Calculated properties

WC gives BCSc₆Sn₂ (Fm3̄m) (remark: doubtful: it includes the strain energy of another functional's geometry) a mixing enthalpy with respect to Pm3̄m Sc₃BSn and Pm3̄m Sc₃CSn of -7.092 meV per atom.